Calculated properties

low quartz (SiO₂), fluorine interstitial defect, charge 0, spin 1/2, about C1 symmetry, nucleus: O with 2 Si at 1.61 to 1.62 Å, 2.21 Å from the atom with the most spin; r²SCAN on HSE06 geometries (remark: in a test radical the isotropic part was over 25% off the all-electron value); ¹⁷O Fermi contact term: -79.6 MHz; uniaxial hyperfine constant b of the oxygen-17 nucleus (A∥ = a + 2b): -27.4 MHz
α-Al2O3 in R-3c, F on O's site next to a vacancy of Al, charge 0, spin 1, about C1 symmetry, nucleus: O with 3 Al at 1.87 to 1.94 Å, with the most spin, mean of 2 alike; r²SCAN on HSE06 geometries (remark: in a test radical the isotropic part was over 25% off the all-electron value); ¹⁷O Fermi contact term: -45.2 MHz; uniaxial hyperfine constant b of the oxygen-17 nucleus (A∥ = a + 2b): -55.4 MHz
monoclinic HfO₂ in No. 14, complex of a silicon dopant on a hafnium site and a carbon dopant on an oxygen site, charge +1, spin 1/2, on the O site with 4 Hf at a mean 2.20 Å, about C1 symmetry, nucleus: O with 3 Hf at 2.06 to 2.16 Å, 2.85 Å from the atom with the most spin; PBEsol on HSE06 geometries (remark: this charge is never the stable one); ¹⁷O Fermi contact term: -4.95 MHz; uniaxial hyperfine constant b of the oxygen-17 nucleus (A∥ = a + 2b): -1.62 MHz; ¹⁷O quadrupole coupling constant: 0.89 MHz; local spin population from Voronoi analysis: 0.012 electrons
ordered Hf₀.₅Zr₀.₅O₂ in No. 7, lanthanum dopant on a hafnium site, polar orthorhombic phase, Hf and Zr in alternate (001) planes, charge +1, spin 1, about C1 symmetry, nucleus: O with 1 O at 2.08 Å, 2 Hf at 2.20 to 2.26 Å and 2 Zr at 2.21 to 2.32 Å, 6.37 Å from the atom with the most spin; hybrid DFT (HSE06) (remark: a lower, rearranged state exists; the defect's images may have set the spin's place); ¹⁷O Fermi contact term: -34.7 MHz; uniaxial hyperfine constant b of the oxygen-17 nucleus (A∥ = a + 2b): -32.0 MHz; ¹⁷O quadrupole coupling constant: -6.17 MHz; electric field gradient asymmetry parameter: 0.25; local spin population from Voronoi analysis: 0.390 electrons; site-projected net spin of s character (PAW sphere): 0.011 electrons